First-principles data

Q: What does rev-vdW-DF2 give for HfPtSe6Zr (P3m1) (+0.5% (0001) biaxial strain)?
A: The strain energy is 0.554 meV/atom and the average in-plane stress (tensile positive) is 0.724 GPa.

Task: estimate the PET-OMAD-S (machine-learned potential) result for CdMgPbSe4Zn (I-4) (ε_[110] = -1%, uniaxial).
Answer: strain energy 0.075 meV/atom and applied uniaxial stress (σ > 0 for tension) -0.113 GPa

Q: What does r2SCAN give for two-layer pseudowollastonite (CaO3Si) (uniaxial ε_[001] = +2.4%, ε_⊥ = 0)?
A: The strain energy is 3.972 meV/atom and the applied uniaxial stress (σ > 0 for tension) is 3.945 GPa.

Task: estimate the PBEsol result for dolomite-type C2MgO6Sr (-1% (0001) biaxial strain).
Answer: strain energy 1.327 meV/atom and average in-plane stress (tensile positive) -1.861 GPa

Task: estimate the PET-MAD-S 1.6+D3(BJ) (machine-learned potential) result for RaSrBr4 (R-3m) (+1% biaxial strain in the (0001) plane).
Answer: strain energy 0.548 meV/atom and average in-plane stress (tensile positive) 0.259 GPa

Q: What does GFN1-xTB (tight binding) give for wurtzite InN (+3% [1-100]/[0001] shear strain)?
A: The strain energy is 1.124 meV/atom and the shear stress τ is 0.688 GPa.

Q: What does MS0 give for Ba2SSeTe2 (P1) (biaxially strained by +2.4% in the (001) plane, cell otherwise fixed)?
A: The strain energy is 9.056 meV/atom and the average in-plane stress (tensile positive) is 1.553 GPa.

Task: estimate the HSE06 result for CuF3 (R-3c) (-2.4% biaxial strain in the (10-10) plane) (remark: doubtful).
Answer: strain energy -133.3 meV/atom and average in-plane stress (tensile positive) -2.222 GPa

Q: What does PET-OMat-S (machine-learned potential) give for CaMg2P2 (P-3m1) (-3.6% uniaxial strain along [0001], other dimensions held)?
A: The strain energy is 8.607 meV/atom and the applied uniaxial stress (σ > 0 for tension) is -3.536 GPa.

Task: estimate the AM05 result for Ba3MoO6 (C2/m) (+1.5% (001) biaxial strain).
Answer: strain energy 2.181 meV/atom and average in-plane stress (tensile positive) 1.480 GPa

Q: What does PBEsol give for Al4NAs3 (Amm2) (+1% biaxial strain in the (001) plane)?
A: The strain energy is 1.037 meV/atom and the average in-plane stress (tensile positive) is 0.870 GPa.

Task: estimate the PET-MAD-S 1.6 (machine-learned potential) result for AlB2-type B2Ta (P6/mmm) (-1.2% (10-10) biaxial strain).
Answer: strain energy 4.663 meV/atom and average in-plane stress (tensile positive) -6.821 GPa

Task: estimate the optB88-vdW result for Au3RbSi (R3m) (+0.5% (11-20) biaxial strain).
Answer: strain energy 0.320 meV/atom and average in-plane stress (tensile positive) 0.432 GPa

Q: What does PBEsol give for Fr4Na4SeTe3 (I4mm) (uniaxial ε_[110] = +3%, ε_⊥ = 0)?
A: The strain energy is 3.111 meV/atom and the applied uniaxial stress (σ > 0 for tension) is 0.839 GPa.

Task: estimate the vdW-DF3-opt2 result for GeIn2PbTe2 (Cm) (+1% (001) biaxial strain).
Answer: strain energy 0.899 meV/atom and average in-plane stress (tensile positive) 0.524 GPa

Task: estimate the HSE06 result for Ba2LaO6Ta (R-3) (ε_[1-100] = +1.6%, uniaxial) (remark: doubtful: a reported test of magnetic order or of stability may not show what is said of it).
Answer: strain energy 0.596 meV/atom